{"compound": "YScInN3", "space_group": "Pmmn", "system": "Pb substituting for In, 1 in 8", "method": "DFT-LDA", "remark": "doubtful: it includes the strain energy of another functional's geometry", "substitution energy E_sub [eV]": 2.17}
{"compound": "Pt₂MoSi₂Ge", "system": "(010)-oriented slab, ~9 Å thick, indexed on the ordered crystal's axes, outermost Si replaced by Sn", "method": "MS-PBEl", "work function [eV]": 4.33}
{"compound": "TiRu₄Rh₃", "space_group": "Pmm2", "method": "PET-OMat-S (machine-learned potential)", "E_f [eV atom⁻¹]": -0.15}
{"compound": "Pt₆CrSb", "space_group": "P4/mmm", "method": "PBEsol+DMFT", "largest screened d-shell local moment in the paramagnetic phase [μB]": 3.844, "maximum short-time (τ = 0) d-shell moment [μB]": 4.011}
{"compound": "Hf3SnSe8", "space_group": "P2/m", "system": "neutral Sn-on-Se antisite (site 2 of 3), 24-atom cell", "method": "DFT-LDA", "calculated widest DOS gap near the Fermi level EF [eV]": 0.434, "calculated energy gap between occupied and unoccupied states [eV]": 0.434}
{"compound": "(100) Ni₂CoTa surface", "space_group": "I4̄m2", "system": "film thickness 9.1 Å", "method": "EAM (force field)", "surface energy [J/m²]": 2.15}
{"compound": "CoIrScB₂", "space_group": "I4̄m2", "system": "V_Ir⁰ defect, simulation box of 25 atoms", "method": "HSE12s", "remark": "doubtful: the average over energy may be far from the value at the Fermi level itself, and can even change the other way", "mean density of states in a window of roughly ±0.4 eV centred on EF [states/eV per atom]": 0.327}
{"compound": "Hg₂CdS₃", "space_group": "C2", "system": "Ga_Hg defect, on 1 of 8 sublattice sites", "method": "vdW-DF-C09", "remark": "doubtful: it includes the strain energy of another functional's geometry", "substitution energy E_sub [eV]": -0.59}